Calculated properties

an N vacancy near the interface of Si3N4 on the polar faces of GaN, 1.8 Å into the amorphous Si3N4 from interface 2, the N face, (000-1), of GaN against Si3N4, at a site bonded to 3 Si by DFT-HSE06 (remark: one site in one model; shallow levels aren't counted) → stable charge with the Fermi level at the VBM of GaN 3 e, stable charge with the Fermi level at the CBM of GaN -1 e
Ga-site vacancy close to the SiO2/GaN(1-100) interface, 3.4 Å into the GaN from interface 2, at a site bonded to 4 N by DFT-r2SCAN (remark: one site in one model; shallow levels aren't counted; the defect moves or rebonds away from this site) → stable charge with the Fermi level at the VBM of GaN 3 e, stable charge with the Fermi level at the CBM of GaN -3 e